Calculated properties

vdW-DF2 gives NbCo3 (P63mc) a formation energy of -0.10 eV per atom. When NbCo3 (phase not stated) is measured, the formation enthalpy is -14.1 kcal/mol (298 K). HISS predicts that GdFe3(BO3)4 (R32) (on the r2SCAN+U structure) has a theoretical band gap of 4.79 eV.